Simulation summary

Ni1 Pt3 Ta6 (space group Amm2), (100) biaxial strain, ε = +1.5% | PET-OMat-S (machine-learned potential) | strain energy 8.566 meV/atom | direction-averaged in-plane stress σip (positive for tension) 5.267 GPa
Cd1 Cu1 Ga1 S3 (space group Cm), (001) biaxial strain, ε = -1.5% | PET-OMAD-S (machine-learned potential) | lowest ω_opt(Γ) (< 0 if imaginary) 55.81 1/cm
Al1 Ca1 F6 (space group Fm-3m) | mBEEF | DOS within ~0.2 eV of EF 1.482 states/eV per atom
Ag1 Br5 Li4 (space group R3m) | vdW-DF-cx | conduction-band effective mass 0.47 m0
Cu2 Eu3 Mg2 P4 (space group P-3m1) | DFT-r2SCAN | bulk modulus B0 68 GPa
ordered In0.8Ga0.2As0.2Sb0.8 (space group Imm2) | BEEF-vdW | mean atomic volume 34.6 Å³/atom
Ge1 Pt1 Zr1 (space group F-43m) | PET-OMat-S (machine-learned potential) | longitudinal wave speed cL in a polycrystal 4.671 km s⁻¹ | isotropic aggregate VS 2.392 km s⁻¹ | Debye temperature from elastic constants 294.4 K
Co9 Ta1 Ti2 (space group P-3m1) | DFT-r2SCAN | density 9.890 g/cm^3 | mean nearest-neighbour (NN) spacing 2.501 Å | unit-cell parameter a 5.037 Å | unit-cell edge length c 6.168 Å | avg. distance from Ti to its 12 NNs 2.513 Å | avg. distance from Ta to its 12 NNs 2.528 Å
TiAg3 (space group P63/mmc), -2% biaxial strain in the (0001) plane | r²SCAN-L | DOS within ~0.2 eV of EF 0.866 states/eV per atom | spin polarization ratio near the Fermi energy 39.96 % | largest local spin magnetic moment μ_spin 1.039 Bohr magnetons
Mo3 Nb5 (space group P4/mmm), at 6 GPa | DFT-PBEsol (remark: without LO-TO splitting) | top zone-centre optical mode 267 1/cm
rubidium dibromoiodate (RbIBr2) (space group R-3m) | DFT-r2SCAN | formation energy from the elements -1.21 eV per atom
Al3GaO4 (space group P1) | DFT-r2SCAN | static dielectric constant 6.7
Au1 Nb4 (space group I4/m) | r²SCAN+SOC | mean atomic volume 17.9 Å³/atom
SiGe3O8 (space group P1) | DFT-r2SCAN | theoretical band gap Eg 4.92 eV
ordered Mg0.5Cd0.5SiAs2 (space group I-4), uniaxial strain ∥ [110]: +1.2% | PET-MAD-S 1.6 (machine-learned potential) | strain energy 0.900 meV/atom | uniaxial normal stress (compression negative) 0.973 GPa
CaSn3PbS5 (space group Imm2) | DFT-PBEsol | frequency of the highest optical mode at Γ in the computed cell 243.3 1/cm